First-principles data

| Compound | Symmetry | System | Theory | Result |
|---|---|---|---|---|
| MoMg3O6 | R3, #146 | - | vdW-DF-cx | mass density 4.16 g/cm³; E_compound − E_competing phases 24 meV atom⁻¹ |
| Hf4ScN5 | Immm, #71 | - | DFT-r2SCAN | mean atomic volume 11.5 Å^3/atom |
| Ti4ScN6 | Cmcm, #63 | (130)-oriented surface | DFT-r2SCAN | surface energy per unit area 1.57 J m⁻² |
| Li2Ti6O13 | C2/m | - | DFT-r2SCAN | magnetization M 0.00 μ_B/atom |
| Ag2GaBS4 | I-4 | - | DFT-HSE06 | calculated Eg^dir 3.00 eV |
| NiMg4Ca7O12 | P3m1, #156 | - | PBE0 | formation energy per atom -2.73 eV per atom |
| GaSc2 | P63/mmc, #194 | (11-20)-oriented surface | DFT-r2SCAN | WF 3.72 eV |
| Al3Mn4Ti2 | P-3m1, #164 | - | DFT-r2SCAN | compression modulus 91 GPa |